According to r2SCAN+rVV10, the etch step HF(g) → F (on 2 Mo) + H (on 1 O) (HF splitting its H-F bond, starting over Mo and O) on Mo(110), with half a layer of O in threefold hollows (2×1) (1.12 nm² supercell) has a Bader charge of the reacting Mo atom at the transition state of 0.43 e, a Bader charge of the reacting O atom at the transition state of -1.18 e, a Bader charge of the reacting F atom at the transition state of -0.73 e and a Bader charge of the reacting H atom at the transition state of 0.69 e.

According to r2SCAN+rVV10, the reaction Mo(CO)6 → Mo(CO)5* + CO* at a full inhibitor layer of butylamine (bound by BuNH2 → C4H10N* + ½ H2; 6.1 per nm²), less one molecule per cell, on clean (110) surface of tungsten (surface cell area 1.48 nm²) (remark: the inhibitors move aside, over an unknown barrier) has a Bader charge of the reacting Mo atom at the transition state of 1.36 e and a Bader charge of the reacting C atom at the transition state of -0.06 e.

According to r2SCAN+rVV10, the reaction MoO2Br* + H2 → MoHOBr(OH)* on amorphous SiO2 with 4.1 OH per nm², carrying the product of O-H* + MoO2Br2 → O-MoO2Br* + HBr (1.45 nm² cell) (remark: one patch of a glass that a learned potential made; the slab has a lower form) has a Bader charge of the reacting Mo atom at the transition state of 2.57 e and a Bader charge of the reacting O atom at the transition state of -0.87 e.